crystal  symmetry  case  functional  result
WV3S8  P-6m2  on the lattice of WMo3S8  HISS  calculated E_g 0.00 eV
CsF₄MgTl  I4mm  -  HSE06  bulk modulus B_0 29 GPa
layered perovskite Nb₂O₇Sr₂  Cmc2₁  -  PBEsol  ΔH_f -3.01 eV per atom
Al₃AuCu₂Zr₃  P6̄2m  -  PBEsol  ΔH_f -0.51 eV per atom